DFT results

At the HSE06 level, orthorhombic LaScO3 (Pnma) (temperature: 300) shows a c-axis lattice thermal conductivity at 300 K from the Boltzmann transport equation with HSE06 of 5.55 W/m·K.